Simulation summary

Crystal; Space group; System; Theory; Result; experiment
Fe₂Ni₃Pt₃; Pmmm; -; r2SCAN; formation enthalpy -0.26 eV atom⁻¹; -
P₂H₃Br₃; P1̄; -; r2SCAN+D4; "volumetric mass density 2.96 g/cm³; E_compound − E_competing phases 42 meV atom⁻¹"; -
dirubidium chromium tetrachloride; I4/mmm; -; r2SCAN; "volumetric mass density 3.01 g/cm³; E_compound − E_competing phases 7 meV atom⁻¹; energy of cohesion 3.38 eV atom⁻¹"; Rb2CrCl4 (phase not stated): density = 2.91 g/cm³
Na₂SrTiO₄; I4̄; -; r2SCANh; mean atomic volume 16.3 Å³ per atom; -
Tl4ZrO4; Pnnm; no spin; r2SCAN+rVV10; "volumetric mass density 8.82 g/cm³; energy of cohesion 4.65 eV atom⁻¹"; -
Li2LuAlO4; I-42m; -; r2SCAN; formation enthalpy -2.98 eV atom⁻¹; -
CuCoO₃; R32; -; r2SCANh; mean atomic volume 8.8 Å³ per atom; -
Tl₂ReCl₆; Fm3̄m; -; r2SCAN+rVV10; "volumetric mass density 5.81 g/cm³; E_compound − E_competing phases -121 meV atom⁻¹; energy of cohesion 3.45 eV atom⁻¹"; -
RhCd; Pm3̄m; -; r2SCAN; mean atomic volume 16.3 Å³ per atom; -
CsCuBF₆; P2₁/m; -; a learned potential, on a structure that the potential relaxed and DFT didn't; "V_MLIP (MLIP-relaxed geometry, not DFT-relaxed) 15.93 Å³ per atom; energy of formation ΔEf from a machine-learned interatomic potential at the geometry optimized with that potential rather than DFT -2.759 eV atom⁻¹; MLIP energy above competing phases (MLIP-relaxed structure, no DFT relaxation) 49 meV atom⁻¹"; -
LiGdAl₂; Fm3̄m; -; r2SCAN; incompressibility 49 GPa; -
PaHfRu2; Fm-3m; -; r2SCAN; formation enthalpy -0.45 eV atom⁻¹; -
TlBaBiSnTe₅; Cmc2₁; -; r2SCAN+rVV10; E_compound − E_competing phases 27 meV atom⁻¹; -
CrWCl₆; Pmma; -; r2SCAN+U+rVV10; "maximum on-site magnetic moment 2.71 μB; μ_0M_s 0.00 T; ferromagnetic stabilization energy relative to the lowest competing magnetic order -197 meV per magnetic atom"; -
KCuCoO₃; C2/c; element: Co; PBEsol+U+V (U and V by linear response); PBEsol+U+V max. site moment 1.75 μB; -
manganous fluoride; Fd3̄m; -; a test of r2SCAN+U's magnetic order (no splitting calculated); average altermagnetic splitting ⟨ΔE⟩ from HSE06 0.000 eV; -